CsAlCl4 (100) [Pnma], d_slab = 5.8 Å / PET-OMat-S (machine-learned potential) / surface energy: 0.04 J/m²
ZnAlGaSe4 [Imma] / MACE-MPA-0+D3(BJ) (machine-learned potential) / volume: 21.2 Å³ per atom
Ca3Zn2Ge4 (010) [C2/m], d_slab = 8.4 Å / DFT (r2SCAN) / density of states within about 0.2 eV of the Fermi level: 0.320 states/eV per atom
AgAsO3 [C2/m], (110) surface, 16.3 Å film / PBEsol+D3(BJ) / electron affinity: 5.55 eV
Mg4Pt2PdAg (11-20) [R-3m], d_slab = 9.0 Å / DFT (PBEsol) / density of states within about 0.2 eV of the Fermi level: 0.362 states/eV per atom
YFePdSi2 [I-4m2] / SevenNet-l3i5 (machine-learned potential) / elastic constant C44: 59.80 GPa / Poisson's ratio (Hill average): 0.321 / longitudinal speed of sound in a polycrystal: 5.562 km/s / transverse speed of sound in a polycrystal: 2.856 km/s / elastic Debye temperature: 377.7 K
Pb3SSe2 (100) [P21/m], d_slab = 14.8 Å / optPBE-vdW / surface energy: 0.49 J/m²
tetragonal YSi2 (110), d_slab = 5.5 Å / DFT (PBEsol) / surface energy: 0.96 J/m²